First-principles data

## Te2SeO7, Bi substituting for Te in a sheet, 1 in 8
PBEsol results
remark: doubtful: the moment doesn't fit the electron count, so bands are partly filled on this k-mesh
calculated max. energy gap near EF: 3.075 eV
calculated highest occupied to lowest unoccupied eigenvalue gap: 0.000 eV